1. amorphous HfO2 surface with an OH density of 6.7 nm⁻², reaction O-[C4H12NSi]* + HfCp2Cl2 → O-Hf(C5H5)2Cl* + [C4H12NSi]Cl (HfCp2Cl2 = dichlorobis(cyclopentadienyl)hafnium) at a full inhibitor layer of bis(dimethylamino)dimethylsilane (bound by SiMe2(NMe2)2 + H* → SiC4H12N* + C2H7N; 1.7 per nm²), 1.19 nm² cell, gas at 10 Pa: transition-state theory on HSE06-D3(BJ)//r²SCAN+rVV10 (remark: not checked against measurements; from a constrained structure, not a true saddle; one patch of a glass that a learned potential made; the final products' energy is unknown; with estimated vibrations) log10(r_net / s⁻¹) per site at 150 °C, competing reactions neglected -38.1, log10(r_net / s⁻¹) per site at 250 °C, competing reactions neglected -30.9, log10(r_net / s⁻¹) per site at 350 °C, competing reactions neglected -26.0
2. amorphous SiO2 surface with an OH density of 4.1 nm⁻², reaction Mo(CO)6 → Mo(CO)5* + CO at a full inhibitor layer of 1,2,4-triazole (bound by triazole + OH* → C2H2N3* + H2O; 3.4 per nm²), 1.45 nm² cell, gas at 10 Pa: transition-state theory on rev-vdW-DF2//r²SCAN+rVV10 (remark: not checked against measurements; one patch of a glass that a learned potential made; the slab has a lower form; with estimated vibrations) log10(r_net / s⁻¹) per site at 150 °C, competing reactions neglected -17.0, log10(r_net / s⁻¹) per site at 250 °C, competing reactions neglected -13.8, log10(r_net / s⁻¹) per site at 350 °C, competing reactions neglected -11.6